Computed values

With MGGAC, we obtain for InPtCd (space group No. 216) a computed electronic band gap of 0.0 eV.
With LDA (VWN), we obtain for ordered WSi0.5Ge0.5 (space group No. 10) (same cell size and shape as Ti2SiGe) a computed electronic band gap of 0.0 eV.
Calculations on zinc blende cadmium sulfide (space group No. 216) (-0.75% [111] uniaxial strain) with DD-r²SCANH yield a computed electronic band gap of 2.4 eV. When unstrained CdS (zincblende, F-43m) is measured, the band gap is 2.4 eV (300 K, direct).
Calculations on Cs2SeN2 (space group No. 166) with r²SCAN yield a computed electronic band gap of 1.3 eV.
With HISS, we obtain for Be2Ge2BiSb3 (space group No. 5) (same cell size and shape as Be2Si2BiSb3) a computed electronic band gap of 0.5 eV.
Calculations on ordered SrScIn0.5Ga0.5 (space group No. 74) with HSE yield a computed electronic band gap of 0.1 eV.
Calculations on CdGa4Bi4Se (space group R3m) with HISS yield a computed electronic band gap of 0.0 eV.
With GGA-PBEsol, we obtain for Al4Ta2Hf (space group No. 139) a computed electronic band gap of 0.0 eV.